r²SCAN+rVV10 predicts that the (130) facet of Zr3InS (Cmcm) has a surface energy of 1.4 J/m².
r2SCAN predicts that delta-Ni2Al3 (P-3m1) has a mean energy of a set of vacancies of 2.19 eV.
PBEsol predicts that LaPdAs (P63/mmc) has a net magnetic moment of 0.0 μB per atom.
HSE06 gives SrNb2O4 (Pbcm) a net magnetic moment of 0.0 μB per atom.
r2SCAN gives Cr3Al (Pm-3n) (no spin) a formation energy of 0.1 eV per atom.
r2SCAN predicts that Ti5Ru6Al (Immm) has a volume of 14 Å³ per atom.
HSE06+D3 predicts that chalcopyrite BeGeP2 has a computed band gap of 1.5 eV.
r2SCAN predicts that the (113) surface of MgZrPt6 (P4/mmm) has a surface energy of 2.1 J/m².
r2SCAN predicts that Ti2NiAl3 (P63/mmc) has a root-mean-square Fermi velocity of 2.51 10⁵ m/s, a plasma frequency along a of 2.11 eV, a plasma frequency along b of 2.11 eV and a plasma frequency along c of 3.07 eV.
r2SCAN predicts that Sc3NiSi3 (Pnma) has a formation energy of -0.9 eV per atom.
r²SCAN+rVV10 predicts that SrGa2As2 (P2/m) has a density of 5.20 g/cm³, an energy above competing phases of -23 meV/atom and a cohesive energy of 3.62 eV/atom. Experiment gives it a density of 5.175 g/cm³ (monoclinic, 200 K, X-ray density).
r2SCAN gives MgCu3Au4 (I4/mmm) a net magnetic moment of 0.0 μB per atom.
r²SCANh predicts that NaAg15Ga16Te8S24 (P1) has a volume of 24 Å³ per atom.
r2SCAN gives the (01-15) surface of TlAu31S16 (R-3m) (remark: perhaps lowered by a distortion) a surface energy of 0.4 J/m².
r2SCAN gives BaSiP2 (C2/c) a formation energy of -0.9 eV per atom.
r2SCAN predicts that the (321) facet of Ba4Bi3MgO12 (Im-3m) has a surface energy of 0.9 J/m².
r2SCAN predicts that YAg3Te3 (R-3) has an electronic permittivity by r2SCAN of 10.12.
the study of doping limits (r²SCAN, against HSE06's band edges) predicts that inverse spinel Zn2SnO4 (Imma) has a n-type doping limit below the conduction-band bottom of -0.63 eV and a p-type doping limit above the valence-band top of 1.31 eV.
r2SCAN gives BaPdP2O7 (P-1) a computed band gap of 1.9 eV.
PBEsol gives the (001) facet of Hf4NiGa (P4/mcc) (no spin) a surface energy of 2.1 J/m².
r2SCAN predicts that the (100) facet of Ta4N5 (I4/m) (slab: large) has an adsorption energy of F by r2SCAN of -2.958 eV.
r2SCAN predicts that Ag2PdF4 (I4/mmm) has a shear modulus of 7 GPa and a Young's modulus of 20 GPa.
r2SCAN predicts that the (321) facet of β-W has a surface energy of 3.8 J/m². Measurements on W (Im-3m) find a mean surface energy of 2.9 J/m² (crystal-vapour).
r²SCAN+rVV10 predicts that CeNi (Cmcm) has a computed band gap of 0.0 eV. In experiments on it, the band gap is 0 eV (a metal, no gap).
r²SCAN+rVV10 gives rhombohedral Bi2Se3 (R-3m) an exfoliation energy of 17.9 meV/Å², a depth of a free layer's highest filled level below the vacuum's of 6.208 eV, a net moment of a free layer of 0 μB per nm², a computed excess of a free layer's least direct gap over its band gap of 0.35 eV and a computed excess of a free layer's band gap over the crystal's of 0.59 eV.
r2SCAN gives the (100) facet of InHf6N3 (P21/m) a surface energy of 1.5 J/m².
r2SCAN predicts that a dilute Mg solute in Mo3N2 (R-3m) has a heat of solution of Mg of -0.97 eV, a heat of solution of Mg at saturation of 1.12 eV and a change of volume by one atom of Mg of 0.1 Å³.
r2SCAN predicts that SrTiO3 (P63/mmc) has a formation energy of -3.4 eV per atom. Measurements on SrTiO3 (Pm-3m) find a formation enthalpy of -1672.4 kJ/mol (298 K).
r2SCAN predicts that the (11-20) facet of ZnGa10O16 (R3m) has a surface energy of 1.4 J/m².
PBEsol-1/2 gives TiV2O7 (Pa-3) an excess of the least direct gap over the band gap in PBEsol-1/2 of 0.00 eV.
HSE06+D3 predicts that zinc blende GaSb has a computed least direct gap of 1.11 eV and a density of 5.75 g/cm³. Measurements on it find a band gap of 0.73 eV (zincblende, 300 K) and a density of 5.62 g/cm³ (298 K).
HSE06 gives Ho3Cu3Sb4 (I-43d) (remark: 4f levels left out) a computed band gap of 0.6 eV.